Ra3Cd2O3S2 in R3m, rhombohedral; DFT (r2SCAN); density 6.73 g/cm³; energy above competing phases 21 meV/atom; cohesive energy 4.02 eV/atom
NaSbSe2 in R-3m, rhombohedral; DFT (r2SCAN); density 4.86 g/cm³; energy above competing phases 33 meV/atom; cohesive energy 2.89 eV/atom; vs observed: NaSbSe2 (β, NaCl type, high-temperature modification, Fm-3m): density 4.68 g/cm³ (directly measured, not X-ray density)
GdZnI5 in P4/n, tetragonal; DFT (r2SCAN); density 4.97 g/cm³; energy above competing phases 66 meV/atom; cohesive energy 2.85 eV/atom
Y2Pt3Cu14 in R-3m, rhombohedral; DFT (r2SCAN); density 10.09 g/cm³; energy above competing phases 77 meV/atom; cohesive energy 4.45 eV/atom; states at Fermi level 0.37 per eV per atom
Zr2N in P42/mnm; r2SCAN+rVV10; density 6.78 g/cm³; cohesive energy 7.02 eV/atom; states at Fermi level 0.43 per eV per atom
Cr2SiB2 in Pmmn, orthorhombic, nonmagnetic calculation; DFT (r2SCAN); density 5.73 g/cm³; cohesive energy 5.08 eV/atom; states at Fermi level 0.542 per eV per atom
C15 KBi2; r2SCAN+rVV10; density 7.18 g/cm³; energy above competing phases -41 meV/atom; cohesive energy 2.36 eV/atom; states at Fermi level 0.38 per eV per atom
Pd2PbSn3 in Fmm2, orthorhombic; DFT (PBEsol); density 10.13 g/cm³; states at Fermi level 0.46 per eV per atom
HoAu6 in R-3, rhombohedral; vdW-DF3-opt2; density 17.32 g/cm³; states at Fermi level 0.305 per eV per atom
LaPtH3 in P-6m2, hexagonal; DFT (r2SCAN); density 8.13 g/cm³; energy above competing phases 124 meV/atom; cohesive energy 3.90 eV/atom
RbErO2 in R-3m, rhombohedral; DFT (r2SCAN); density 7.12 g/cm³; energy above competing phases -108 meV/atom
Sb3O7(OH) in P1, triclinic; DFT (LDA); density 6.29 g/cm³
Tl3SbO3 in P63mc; r2SCAN+rVV10; density 8.87 g/cm³; cohesive energy 3.58 eV/atom
Ta2WCAs in Cmcm, orthorhombic; DFT (r2SCAN); density 14.58 g/cm³; energy above competing phases 202 meV/atom; cohesive energy 7.20 eV/atom; states at Fermi level 0.55 per eV per atom
TlAuCl2 in I4/mcm; r2SCAN+rVV10; density 7.31 g/cm³; cohesive energy 2.96 eV/atom
CsNiInF6 in Imma, orthorhombic; r2SCAN+U; density 4.57 g/cm³; energy above competing phases -7 meV/atom